Simulation summary

r2SCAN+U+rVV10 run on CdI2-type titanium(II) chloride(11-22) slab, terminated by a half-occupied layer of Cl, with Ti, 2 Cl and Ti beneath, from the bulk band edges finished: ionization energy = 5.01 eV
r2SCAN run on DyP5 (P21/m), (010) surface, ending in DyP over P, from the bulk band edges (remark: 4f levels left out) finished: ionization energy = 4.41 eV
HSE06 run on Sr4AlTaO8 (Cmmm), (010) surface, ending in Sr2O2 over AlTaO4, from the bulk band edges finished: ionization energy = 4.51 eV
HSE06 run on Cu3La8O16(010) slab (No. 1), O-terminated, with LaO beneath, from the bulk band edges finished: ionization energy = 4.36 eV
HSE06 run on scheelite-type ZnCaF4(001) slab, terminated by 2 F, with CaZn beneath, from the bulk band edges finished: ionization energy = 10.26 eV
r2SCAN run on Ti3SrBa2O9(110) slab (No. 35), terminated by a half-occupied layer of SrO, with TiO2 beneath, from the bulk band edges finished: ionization energy = 5.55 eV
HSE06 run on CrGeSbO6(110) slab (No. 102), terminated by 3 O, with Cr2Ge2Sb2O6 beneath, from the bulk band edges finished: ionization energy = 8.80 eV
r2SCAN+rVV10 run on AsPO4(001) slab (No. 62), terminated by 2 O (out of PO2), with As, P (out of PO2) and O beneath, from the bulk band edges finished: ionization energy = 7.75 eV
r2SCAN run on AgPtF6 (P-1), (10-1) surface, ending in half a plane of F over F, from the bulk band edges finished: ionization energy = 8.38 eV
HSE06 run on V2InO6(010) slab (No. 2), O-terminated, with V beneath, from the bulk band edges finished: ionization energy = 6.53 eV
HSE06 run on Ga2SiTe (I-42d), (110) surface, ending in Ga over SiTe, from the bulk band edges finished: ionization energy = 5.08 eV
r2SCAN run on orthorhombic strontium metaplumbate(010) slab, O-terminated, with Pb beneath, from the bulk band edges finished: ionization energy = 6.21 eV
HSE06 run on Cs3SbS4·H2O(100) slab (No. 14), S-terminated, with Cs beneath, from the bulk band edges finished: ionization energy = 5.82 eV
r2SCAN run on BeSnAsP (I212121), (110) surface, ending in P over BeSn, from the bulk band edges finished: ionization energy = 5.17 eV
HSE06 run on Bi2OSe2(100) slab (No. 129), Bi2OSe2-terminated, with Bi2OSe2 beneath, from the bulk band edges finished: ionization energy = 5.18 eV
r2SCAN run on trigonal dilithium hexafluorozirconate(10-10) slab, LiF2-terminated, with ZrF2 beneath, from the bulk band edges finished: ionization energy = 9.36 eV
HSE06 run on alpha-gadolinium metaborate(11-1) slab, terminated by B (out of BO), with a half-occupied layer of O, B, O (out of BO) and O beneath, from the bulk band edges finished: ionization energy = 8.12 eV
HSE06 run on VSnSr2O6(001) slab (No. 14), terminated by 2 O, with SnV beneath, from the bulk band edges finished: ionization energy = 5.90 eV
r2SCAN run on AgMoO6P(010) slab (No. 14), Ag-terminated, with O and AgO beneath, from the bulk band edges finished: ionization energy = 7.15 eV
r2SCAN run on MgBa2H6(0001) slab (No. 164), Ba-terminated, with 3 H beneath, from the bulk band edges finished: ionization energy = 3.77 eV
r2SCAN run on PdAg3F7(100) slab (No. 8), terminated by 2 F, with F beneath, from the bulk band edges finished: ionization energy = 7.22 eV
r2SCAN run on RuInBa2O6(10-10) slab (No. 164), terminated by BaO (out of Ba2InRuO), with 2 O, BaInRu (out of Ba2InRuO) and O beneath, from the bulk band edges finished: ionization energy = 3.77 eV
r2SCAN run on CuK2P4O12(010) slab (No. 9), terminated by 2 O, with 2 P beneath, from the bulk band edges finished: ionization energy = 8.13 eV
r2SCAN+rVV10 run on Bi4PbTe7(0001) slab (No. 164), Te-terminated, with Bi, Te and Pb beneath, from the bulk band edges finished: ionization energy = 5.17 eV